{"compound": "Ta4CN3", "space_group": "Cmm2", "method": "GGA-PBEsol", "remark": "without LO-TO splitting", "highest zone-center phonon [cm⁻¹]": 673}
{"compound": "ILiO₃", "space_group": "#31", "method": "GGA-PBEsol", "remark": "without LO-TO splitting", "highest zone-center phonon [cm⁻¹]": 815, "experiment": "ILiO3 (P63): highest zone-centre phonon 848 cm⁻¹ (single crystal, E1 polar mode, Raman)"}
{"compound": "NbTa₄W", "space_group": "#12", "system": "+0.8% isotropic strain within the (010) plane", "method": "r2SCAN meta-GGA", "remark": "without LO-TO splitting", "highest zone-center phonon [cm⁻¹]": 206}
{"compound": "Bi₂O₂Se", "space_group": "#139", "method": "PBE0", "remark": "without LO-TO splitting", "highest zone-center phonon [cm⁻¹]": 439}
{"compound": "BaCa₂Zn₂", "space_group": "#65", "method": "GGA-PBEsol", "remark": "without LO-TO splitting", "highest zone-center phonon [cm⁻¹]": 173}
{"compound": "Co₂NbSi₃", "space_group": "#115", "method": "HSE06 hybrid DFT", "remark": "without LO-TO splitting", "highest zone-center phonon [cm⁻¹]": 396}
{"compound": "Ag3GeS4", "space_group": "I-42m", "method": "MACE-MPA-0 (machine-learned potential)", "remark": "without LO-TO splitting", "highest zone-center phonon [cm⁻¹]": 311}
{"compound": "C₄N₆", "space_group": "#64", "system": "pressure: 2 GPa", "method": "HSE06+D3(BJ)", "remark": "without LO-TO splitting", "highest zone-center phonon [cm⁻¹]": 2416}
{"compound": "GaIn₂N₃", "space_group": "#164", "method": "PET-OMAD-S (machine-learned potential)", "remark": "without LO-TO splitting", "highest zone-center phonon [cm⁻¹]": 541}
{"compound": "LiGaF4", "space_group": "Cmmm", "method": "PET-MAD-S 1.6 (machine-learned potential)", "remark": "without LO-TO splitting", "highest zone-center phonon [cm⁻¹]": 572}
{"compound": "RbCsMgBrCl3", "space_group": "I4mm", "system": "+3% biaxial strain in the (001) plane", "method": "WC", "remark": "without LO-TO splitting", "highest zone-center phonon [cm⁻¹]": 299}
{"compound": "Ag₂HgO₄Si", "space_group": "#31", "method": "MACE-MPA-0 (machine-learned potential)", "remark": "without LO-TO splitting", "highest zone-center phonon [cm⁻¹]": 787}